Computed values

Crystal; Symmetry; System; Theory; Remark; Result
Ni2Pd; #15; -0.8% equibiaxial strain in (010); EAM (force field); -; "E(ε) − E(0) 1.276 meV atom⁻¹; direction-averaged in-plane stress σip (positive for tension) -2.087 GPa"
Al2NP; R3m; -2.4% biaxial strain in the (0001) plane; DFT-PBEsol; -; "E(ε) − E(0) 12.66 meV atom⁻¹; direction-averaged in-plane stress σip (positive for tension) -5.224 GPa"
SnZnCu2Se4; #121; uniaxially strained by +0.8% along [100]; DFT (r2SCAN); -; "E(ε) − E(0) 0.186 meV atom⁻¹; uniaxial stress (+ tensile, − compressive) 0.361 GPa"
Zr2SrBaO6; #38; +0.5% equibiaxial strain in (001); SevenNet-0 (machine-learned potential); -; "E(ε) − E(0) 0.665 meV atom⁻¹; direction-averaged in-plane stress σip (positive for tension) 1.400 GPa"
Fe4TaCa; #216; +3% equibiaxial strain in (001); MACE-MPA-0 (machine-learned potential); -; "E(ε) − E(0) 11.56 meV atom⁻¹; direction-averaged in-plane stress σip (positive for tension) 4.020 GPa"
SnSi3O8; Immm; +1.5% biaxial strain in the (010) plane; rigid-ion Morse (force field); -; "E(ε) − E(0) 6.188 meV atom⁻¹; direction-averaged in-plane stress σip (positive for tension) 6.993 GPa"
TiO2(B); C2/m; +1.6% biaxial strain in the (001) plane; PET-OMat-S (machine-learned potential); -; "E(ε) − E(0) 6.314 meV atom⁻¹; direction-averaged in-plane stress σip (positive for tension) 5.035 GPa"
marcasite-type RuTe2; -; uniaxially strained by +1.2% along [100]; DFT-PBE; -; "E(ε) − E(0) 1.292 meV atom⁻¹; uniaxial stress (+ tensile, − compressive) 1.490 GPa"
Li8SiGeO8; #38; uniaxially strained by +0.8% along [010]; PET-OMAD-S (machine-learned potential); -; "E(ε) − E(0) 0.253 meV atom⁻¹; uniaxial stress (+ tensile, − compressive) 1.117 GPa"
Ge3Si; P-4m2; -3% biaxial strain in the (100) plane; GFN1-xTB (tight binding); -; "E(ε) − E(0) 17.76 meV atom⁻¹; direction-averaged in-plane stress σip (positive for tension) -3.779 GPa"
Si4Ge3C; P-43m; -1.5% uniaxial strain along [111]; MS2; doubtful: it includes the strain energy of another functional's geometry; E(ε) − E(0) -0.449 meV atom⁻¹
ordered Ga0.25Al0.75N; #156; uniaxially strained by -1.6% along [0001]; PET-OMAD-S+D3(BJ) (machine-learned potential); -; "E(ε) − E(0) 2.702 meV atom⁻¹; uniaxial stress (+ tensile, − compressive) -5.032 GPa"